TASK gives a Ga dangling bond (backed by three N) near the interface of Si3N4 on the polar faces of GaN (0.6 Å into the GaN from interface 1, the Ga face, (0001), of GaN against Si3N4) (remark: one site in one model; a metastable level in HSE06; the defect moves or rebonds away from this site; the same calculation in HSE06 failed its lab check on Si and SiC) a transition level above valence band of GaN (0/-1) of 1.85 eV.
hybrid DFT (HSE06) gives a Ga dangling bond (backed by three N) near the interface of SiO2 on GaN(1-100) (0.6 Å into the GaN from interface 1) (remark: one site in one model; one charge is only metastable; this method failed its lab check on Si and SiC) a transition level above valence band of GaN (0/-1) of 3.74 eV.
TASK gives near-interfacial nitrogen vacancy in the Al2O3/GaN(0001) system (depth 0.9 Å in GaN, interface 2 = N-polar (000-1) GaN meeting Al2O3, 1 Al + 3 Ga nearest neighbours) (remark: one site in one model; not converged with the cell's size; the same calculation in HSE06 missed its lab check) a transition level above valence band of GaN (+3/+1) of 0.27 eV.